HfN (Fm-3m, cubic), randomly distributed substitutional Ru on Hf sites, concentration 6% on the hafnium sublattice, 2.9 per 100 sites overall, frozen ions, orientationally averaged | PBEsol + Kubo-Greenwood (remark: over 15% unsure, as the sampled cells differ; many defects may have changed form on relaxing) | residual resistivity 38.6 μΩ cm | residual resistivity per defect concentration 13 μΩ cm per % of sites
Ir (Fm-3m), randomly placed Sn atoms on Ir sites, 2.9 per 100 lattice sites, atoms at rest, averaged over directions | PBEsol + Kubo-Greenwood | residual resistivity 12.6 μΩ cm | residual resistivity per defect concentration 4.4 μΩ cm per % of sites
RuAl (Pm-3m), randomly placed Rh atoms on Ru sites, 25.0 per 100 lattice sites, or 50% of the Ru sites, atoms at rest, averaged over directions | LDA + Kubo-Greenwood on PBEsol geometries | residual resistivity 12.4 μΩ cm | residual resistivity per defect concentration 0.50 μΩ cm per % of sites
Al3Sc (Pm-3m), randomly placed Mo atoms on Sc sites, 5.8 per 100 lattice sites, or 23% of the Sc sites, atoms at rest, averaged over directions | PBEsol + Kubo-Greenwood | residual resistivity 78.6 μΩ cm | residual resistivity per defect concentration 14 μΩ cm per % of sites
NiSi (Pnma), randomly placed Ag atoms on Ni sites, 12.0 per 100 lattice sites, or 24% of the Ni sites, atoms at rest, averaged over directions | PBEsol + Kubo-Greenwood | residual resistivity 20.6 μΩ cm | residual resistivity per defect concentration 1.7 μΩ cm per % of sites
Cu (Fm-3m, cubic), randomly distributed substitutional Zr on Cu sites, mean over directions with stationary atoms, 5.8 defects for every 100 sites of the host lattice | r2SCAN + Kubo-Greenwood on PBEsol geometries | residual resistivity 66.7 μΩ cm | residual resistivity per defect concentration 12 μΩ cm per % of sites
Co2Si (Pnma), antisite disorder, long-range order parameter 0.74, where 1 is ordered and 0 random, begun with parallel moments, atoms at rest, averaged over directions, two spin channels in parallel | PBEsol + Kubo-Greenwood (remark: not checked against measurements; may be somewhat high, as the method gives the perfect crystal a resistivity too; spin mixing could raise it; the host has few or slow carriers, so it may be off severalfold; any ferromagnetism of this host is weak, and may not be real) | residual resistivity 160 μΩ cm
Rh (Fm-3m, cubic), randomly distributed substitutional Ti on Rh sites, mean over directions with stationary atoms, 5.8 defects for every 100 sites of the host lattice | r2SCAN + Kubo-Greenwood on PBEsol geometries | residual resistivity 16.3 μΩ cm | residual resistivity per defect concentration 2.8 μΩ cm per % of sites
CuAl2 (I4/mcm, tetragonal), randomly distributed substitutional Zr on Al sites, concentration 9% on the aluminum sublattice, 6.2 per 100 sites overall, frozen ions, orientationally averaged | r2SCAN + Kubo-Greenwood on PBEsol geometries (remark: many defects may have changed form on relaxing; not fully relaxed) | residual resistivity 70.5 μΩ cm | residual resistivity per defect concentration 11 μΩ cm per % of sites
TiSi2 (Fddd, orthorhombic), randomly distributed substitutional Ni on Ti sites, concentration 36% on the titanium sublattice, 11.9 per 100 sites overall, frozen ions, orientationally averaged | r2SCAN + Kubo-Greenwood on PBEsol geometries | residual resistivity 183 μΩ cm | residual resistivity per defect concentration 15 μΩ cm per % of sites
PtAl2 (Fm-3m, cubic), Al lattice sites left vacant at random, concentration 9% on the aluminum sublattice, 5.8 per 100 sites overall, frozen ions, orientationally averaged | PBEsol + Kubo-Greenwood (remark: over 15% unsure, as the sampled cells differ; spin-orbit coupling, which is left out, would probably raise it; the lattice partly rebuilt itself on relaxing; a cell changed shape, which a film might not allow) | residual resistivity 46.3 μΩ cm | residual resistivity per defect concentration 8.0 μΩ cm per % of sites
Ru (P63/mmc, hexagonal), randomly distributed substitutional Mo on Ru sites, mean over directions with stationary atoms, 6.2 defects for every 100 sites of the host lattice | PBEsol + Kubo-Greenwood | residual resistivity 7.1 μΩ cm | residual resistivity per defect concentration 1.1 μΩ cm per % of sites